β-Si3N4(0001) with 6.0 NH2 and 6.0 NH per nm², band of the symmetric N-H stretch of weakly hydrogen-bonded NH2 bonded to Si (one mode per cell) at the reacting site after the step N-H* + HfCp(NMe2)3 → N-Hf(C5H5)(NMe2)2* + HNMe2, 1.5 nm² cell
functional: PBEsol
remark: the product may have lower forms
avg. bond length (stretching bonds): 1.022 angstrom

strontium-doped ZrO2, antipolar orthorhombic phase (Pbca), 3.12% of cation sites doped, 1.56% of oxygen sites vacant as compensation, epitaxially strained to the (111) plane of the polar phase at +2% biaxial strain, in its own lowest-energy orientation, single Zr31SrO63 SQS
functional: r2SCAN+rVV10
effective coordination number of Sr: 6.6
average bond length of Sr: 2.488 angstrom
effective coordination number of Zr: 6.6
average bond length of Zr: 2.157 angstrom
effective coordination number of O: 3.3
average bond length of O: 2.158 angstrom

electron-attachment-induced PH3 loss from gas-phase SnCl4(PH3) giving SnCl4⁻
functional: B2GP-PLYP-D3(BJ)//ωB97X-D3(BJ)
remark: not checked against measurements
thermochemical threshold Eth(0 K): -2.30 eV

F segregated at the Σ5 (310)[001] symmetric tilt grain boundary in bcc W, ground-state interstitial site, Γ = 1/0.79 atoms/nm²
functional: r2SCAN
remark: this method missed its lab check
segregation energy relative to a substitutional site in bulk W (negative = favorable segregation): -2.91 eV

BBB adsorbed on Ni/Si-terminated NiSi(111)
functional: r2SCAN+rVV10//rev-vdW-DF2
remark: the same calculation in rev-vdW-DF2 missed its lab check; the surface itself rearranges
formation energy ΔEf with respect to gaseous BH3 and H2: -2.13 eV

reaction of adsorbed cyclo[C(CHC)CHCCHCHCH] with adsorbed O to adsorbed cyclo[C(CHC)CCCHCHCH] and OH on Ru(0001)
functional: harmonic transition-state theory on r2SCAN+rVV10//rev-vdW-DF2
remark: the same calculation in rev-vdW-DF2 missed its lab check on barriers; a much lower path may exist
log10(kf/s⁻¹) at 200 °C, per site at unit coverages: -9.6
log10(kf/s⁻¹) at 300 °C, per site at unit coverages: -5.4
log10(kf/s⁻¹) at 400 °C, per site at unit coverages: -2.4
log₁₀(k_−1/s⁻¹), reverse step, per site with θ = 1 for each reacting adsorbate, T = 300 °C: 2.7

wurtzite GaN with Zn on 25% of the cation sites and Si on 25% of the cation sites, stress-free, one quasi-random Ga24Zn12Si12N48 cell
functional: r2SCAN
remark: not checked against measurements
longitudinal bulk acoustic wave velocity along the c axis, open circuit: 8.54 km s⁻¹

amorphous InGaZnO4 generated with a cooling rate of 270 K/ps, Zn atom (bonded to 4 O; 3.82 Å from the defect) at an O vacancy holding one H (charge -1; as H on metal; the missing O was bonded to 2 In and 1 Ga; nearest metals Ga at 1.6 Å, In at 2.1 Å, In at 2.7 Å, Ga at 3.5 Å and Ga at 3.6 Å)
functional: r2SCAN
remark: such values missed their lab check; a learned potential made the glass; it may ionize in a larger cell; metals trap two of the electrons, and in HSE06 such forms are almost never as stable as charge +1
C_Q (e²qQ/h) of ⁶⁷Zn: 12.9 MHz
η (EFG): 0.51

monoclinic zirconium(IV) oxide, S_O center, O sublattice position coordinated by 3 Zr atoms, mean separation 2.09 Å, total spin magnetization 1 μB (charge state +3), 0 μB (charge state +2), metastable state of the +2 defect
functional: r2SCAN
remark: it has rearranged away from the named sites; one charge is never the lowest (negative U); such barriers missed their lab check, and real ones can be far lower
classical thermal barrier for electron capture from the 1D configuration-coordinate model, starting charge state +3: 1.74 eV
Marcus-theory energy barrier to electron capture, initial charge +3: 2.09 eV

tetragonal tin(II) oxide, Br_O center
functional: r2SCAN+rVV10
nearest-neighbour Br–Sn distance, charge state +1: 2.68 angstrom
displacement of Br from the lattice site in charge state +1: 0.29 angstrom

Cu(100) (clean surface), aniline adsorbed, surface cell area 1.01 nm²
functional: transition-state theory on optB88-vdW//r2SCAN+rVV10
remark: not checked against measurements
Arrhenius activation energy Ea,des for desorption of the intact molecule, T = 250 °C: 0.85 eV
log10 of the molecular desorption rate constant in s⁻¹ at 150 °C: 7.5
log10 of the molecular desorption rate constant in s⁻¹ at 250 °C: 9.5
log10 of the molecular desorption rate constant in s⁻¹ at 350 °C: 10.8
log10 of the molecular desorption rate constant in s⁻¹ at 450 °C: 11.7

the aqueous cleavage of the Si-O bond of Si(OH)3-OSi(OH)3 (a cluster model of SiO2) by F⁻, 1 further explicit water, etchant at 1 mol/L, associative path
functional: DLPNO-CCSD(T)/CBS//B3LYP-D4 plus ωB97M-V/SMD solvation
remark: this method missed its lab check; with so few waters the separated reactants lie too high, so the etchant seems too reactive
Gibbs free energy of the reactant complex relative to the separated reactants at 25 °C: -36.3 kJ mol⁻¹
ΔG‡(TS1) vs. separated reactants (Si–F formation, 25 °C): -9.3 kJ mol⁻¹
ΔG(separated reactants → intermediate adduct) at 25 °C: -29.0 kJ mol⁻¹
Gibbs energy at 25 °C of the second transition state, where the silicon–oxygen bond breaks, referenced to infinitely separated reactants: 7.6 kJ mol⁻¹
free energy of the product complex with respect to the isolated reactants at 25 °C: -14.1 kJ mol⁻¹

GaN with 4.17% cation-site Yb doping in the layered-hexagonal (h-BN-type) phase, layers held planar, zero pressure, one Ga46Yb2N48 SQS
functional: PBEsol
remark: not checked against measurements
ΔE relative to wurtzite: 431.8 meV per formula unit

monoclinic hafnium(IV) oxide (No. 14), Nb_Hf–V_O pair, O site, CN = 4 (Hf), d_avg = 2.20 Å, M = 2 μB (q = -1), 1 μB (q = -2)
functional: r2SCAN
remark: such energies were too low in their lab check
vertical photoionization energy for electron emission from charge state -2: 0.83 eV

4H-carborundum, Ta_i center, in the energetically most favorable arrangement on its migration route
functional: HSE06
remark: a rival form or path lies close; not checked against measurements
relaxation volume in charge state 0: 18.7 Å³

fcc Au Σ3 [1-10] ATGB with (441)/(225) planes
functional: r2SCAN + Landauer transport
remark: this method missed its lab check
ASR (area-specific resistance): 0.113 fΩ m²
mean reflection coefficient for electrons arriving from the (441) grain: 10.2 %
mean reflection coefficient for electrons arriving from the (225) grain: 8.00 %
G/A (Landauer): 0.8034 ×10¹⁵ S/m²